First-principles data

[r2SCAN, with HSE06's ε∞] tetragonal Ag2MnS4Si [I-4]: largest squared coupling factor of the longitudinal thickness mode = 1.7 %, maximum longitudinal piezoelectric voltage coefficient = 120.0 mV m/N, highest thin-film figure of merit for energy harvesting (e31,f²/ε) = 2.7 GPa, maximum thickness-shear mode (TSM) coupling k² = 9.6 %
[r2SCAN+U, with HSE06's ε∞] tetragonal Fe8MnO16Zn3 [P-4m2]: largest squared coupling factor of the longitudinal thickness mode = 0.0 %, maximum longitudinal piezoelectric voltage coefficient = 4.2 mV m/N, highest thin-film figure of merit for energy harvesting (e31,f²/ε) = 0.1 GPa, maximum thickness-shear mode (TSM) coupling k² = 0.1 %
[r²SCAN] MgGa2SnN4 [Pmn21]: largest squared coupling factor of the longitudinal thickness mode = 4.0 %, d_33,max = 5.1 pC/N, maximum longitudinal piezoelectric stress coefficient = 1.09 C/m2, largest thin-film transverse piezoelectric coefficient e31,f = 0.87 C/m2, maximum longitudinal piezoelectric voltage coefficient = 50.0 mV m/N, highest thin-film figure of merit for energy harvesting (e31,f²/ε) = 7.8 GPa
[r2SCAN+rVV10] rhombohedral Mg2SeTe [R3m]: largest squared coupling factor of the longitudinal thickness mode = 1.3 %, d_33,max = 5.2 pC/N, maximum longitudinal piezoelectric stress coefficient = 0.25 C/m2, largest thin-film transverse piezoelectric coefficient e31,f = 0.19 C/m2, maximum longitudinal piezoelectric voltage coefficient = 81.7 mV m/N, highest thin-film figure of merit for energy harvesting (e31,f²/ε) = 0.6 GPa
[r2SCAN+rVV10] tetragonal AgInTe4Zn2 [I-42m]: largest squared coupling factor of the longitudinal thickness mode = 0.0 %, d_33,max = 0.105 pC/N, maximum longitudinal piezoelectric stress coefficient = 0.01 C/m2, largest thin-film transverse piezoelectric coefficient e31,f = 0.01 C/m2, maximum longitudinal piezoelectric voltage coefficient = 1.1 mV m/N, highest thin-film figure of merit for energy harvesting (e31,f²/ε) = 0.0 GPa
[r2SCAN+rVV10] stannite Cu2SiTe4Zn [I-42m]: largest squared coupling factor of the longitudinal thickness mode = 0.1 %, d_33,max = 1.12 pC/N, maximum longitudinal piezoelectric stress coefficient = 0.09 C/m2, largest thin-film transverse piezoelectric coefficient e31,f = 0.09 C/m2, maximum longitudinal piezoelectric voltage coefficient = 10.0 mV m/N, highest thin-film figure of merit for energy harvesting (e31,f²/ε) = 0.1 GPa
[r2SCAN+U, with HSE06's ε∞] PbNi2V2O8 [I41cd]: largest squared coupling factor of the longitudinal thickness mode = 2.6 %, maximum longitudinal piezoelectric voltage coefficient = 33.5 mV m/N, highest thin-film figure of merit for energy harvesting (e31,f²/ε) = 1.5 GPa, maximum thickness-shear mode (TSM) coupling k² = 2.2 %
[r2SCAN+U+rVV10, with HSE06's ε∞] R-phase BiFeO3: largest squared coupling factor of the longitudinal thickness mode = 28.4 %, maximum longitudinal piezoelectric voltage coefficient = 92.4 mV m/N, highest thin-film figure of merit for energy harvesting (e31,f²/ε) = 37.3 GPa, maximum thickness-shear mode (TSM) coupling k² = 43.3 %
[r2SCAN+rVV10] orthorhombic Rb2S3 [Cmc2_1]: largest squared coupling factor of the longitudinal thickness mode = 0.2 %, d_33,max = 4.4 pC/N, maximum longitudinal piezoelectric stress coefficient = 0.06 C/m2, largest thin-film transverse piezoelectric coefficient e31,f = 0.20 C/m2, maximum longitudinal piezoelectric voltage coefficient = 87.6 mV m/N, highest thin-film figure of merit for energy harvesting (e31,f²/ε) = 0.8 GPa
[r2SCAN, with HSE06's ε∞] Zn3MnS4 [P3m1]: largest squared coupling factor of the longitudinal thickness mode = 0.3 %, maximum longitudinal piezoelectric voltage coefficient = 32.4 mV m/N, highest thin-film figure of merit for energy harvesting (e31,f²/ε) = 0.6 GPa, maximum thickness-shear mode (TSM) coupling k² = 0.8 %